* bare α-Al2O3(0001), Al atom (in C2H5Al; bonded to C, and to 3 O of the surface) of reacted AlEt3 (split into C2H5Al (on O) and 2 × C2H5 (on Al)), coverage 0.73 per nm²: r2SCAN ΔSCF on r2SCAN+rVV10 geometries (remark: not checked against measurements; other products may be lower) core-level Al 2p3/2 binding-energy shift (relative to Al bonded to 3 C in gaseous AlEt3) -0.17 eV, initial-state part of the Al 2p3/2 shift (relative to Al bonded to 3 C in gaseous AlEt3) 0.70 eV, final-state (screening) part of the Al 2p3/2 shift (relative to Al bonded to 3 C in gaseous AlEt3) -0.87 eV